DFT results

interstitial H in amorphous Sn-Zn-O with an Sn/Zn atomic ratio of 1/2, model 6 (154 atoms/cell) by HISS (remark: a learned potential made the glass; not checked against measurements) -> transition level below conduction band (+1/-1, between each charge's most stable site, counting only the hydride at -1) -0.34 eV, transition level below conduction band (+1/-1, between each charge's most stable site) -0.22 eV
one H sitting in an O vacancy of amorphous In-Si oxide having In:Si = 14:1, averaged over 3 sites surrounded by 3 In by HSE (remark: a learned potential made the glass; not checked against measurements; the RPA puts such levels lower in energy; some of its traps are shallow in r2SCAN, and may ionise in a larger cell; leaves out sites that trap nothing; at some sites another trap is over 1 eV lower) -> transition level below conduction band (+1/-1) -0.93 eV, transition level below conduction band (+1/-1, after any downhill hop at each charge) -1.14 eV
chlorine-on-oxygen substitutional defect in InGaZnO4 (amorphous, low density, 5.53 g/cm³), first coordination shell of the O site before defect formation: Zn 2.07 Å, In 2.09 Å, In 2.15 Å, Zn 2.17 Å by HSE (remark: a learned potential made the glass; not checked against measurements; one site in one model; one of its charges may have a lower form; includes a lasting rearrangement of the glass) -> transition level below conduction band (+1/-1) -0.46 eV
interstitial O in amorphous Ga2O3, at a site where it rests at charge 0 as a peroxide ion, with O bonded to Ga at 1.97 Å, Ga at 1.98 Å, and O bonded to Ga at 1.94 Å, Ga at 1.95 Å by HISS (remark: a learned potential made the glass; not checked against measurements, and a related check on crystals missed; a single hole may be bound too weakly; one site in one model; includes a lasting rearrangement of the glass) -> transition level below conduction band (-1/-2) 2.55 eV, transition level above valence band (-1/-2) 2.09 eV
interstitial H in amorphous In-Ge oxide (In:Ge = 5:1), 155-atom sample no. 1 by HSE (remark: a learned potential made the glass; not checked against measurements; the RPA puts such levels lower in energy) -> transition level below conduction band (+1/-1, between each charge's most stable site, counting only the hydride at -1) -1.18 eV
interstitial O in amorphous In-Ga-Zn oxide (In:Ga:Zn = 2:3:1), at a site where it rests at charge 0 as a peroxide ion, with O bonded to Ga at 1.97 Å, In at 2.33 Å, In at 2.57 Å, and O bonded to In at 2.28 Å, In at 2.43 Å by HSE (remark: a learned potential made the glass; not checked against measurements, and a related check on crystals missed; a single hole may be bound too weakly; one site in one model) -> transition level below conduction band (0/-1) 0.88 eV, transition level below conduction band (-1/-2) 1.51 eV, transition level above valence band (0/-1) 1.96 eV, transition level above valence band (-1/-2) 1.32 eV
A-La2O3, vanadium replacing La by DD-RSH-CAM (remark: less sure for a partly filled d or f shell; r2SCAN misplaces the host's 4f levels; a charge may not be stable; the host's gap may be too wide; this method missed its lab check) -> transition level below conduction band (-3/-4) 0.23 eV
O at an interstitial site in amorphous In-Ga-Zn oxide (In:Ga:Zn = 4:2:3 at. ratio), at a site where it rests at charge 0 as a peroxide ion, with O bonded to In at 2.14 Å, In at 2.25 Å, In at 2.34 Å, and O bonded to In at 2.15 Å by HSE (remark: a learned potential made the glass; not checked against measurements, and a related check on crystals missed; a single hole may be bound too weakly; one site in one model) -> transition level below conduction band (0/-1) 0.23 eV, transition level above valence band (0/-1) 1.97 eV
N on O's site in amorphous Ga-Zn oxide (Ga:Zn = 5:1), at an O site originally bonded to Ga at 1.84 Å, Ga at 1.86 Å, Ga at 2.01 Å by HSE06 (relaxed in HSE06) (remark: a learned potential made the glass; not checked against measurements, and a related check on crystals missed; one site in one model; may include the glass's own relaxation; includes a lasting rearrangement of the glass) -> transition level below conduction band (+1/0) 1.98 eV, transition level above valence band (+1/-1) 2.00 eV, transition level above valence band (+1/0) 1.62 eV
monoclinic HfO2 in P21/c, Ta on Hf's site by DD-RSH-CAM (remark: spin-orbit coupling matters here, and is left out; less sure for a partly filled d or f shell; a charge may not be stable; this method missed its lab check) -> transition level below conduction band (-1/-3) 0.06 eV
ordered Sc0.125Al0.875N in #8, Ta(i) defect, ordered alloy by DD-RSH-CAM (remark: a lower state may be missing; spin-orbit coupling matters here, and is left out; less sure for a partly filled d or f shell; this method missed its lab check) -> transition level below conduction band (+2/+1) 2.17 eV
H at an interstitial site in amorphous In-Sn-Zn oxide (In:Sn:Zn = 4:1:1 at. ratio), model 4 (150 atoms/cell) by r²SCAN (remark: a learned potential made the glass; not checked against measurements; the RPA puts such levels lower in energy; the trap may ionise in a larger cell) -> transition level below conduction band (+1/-1, between each charge's most stable site) -1.14 eV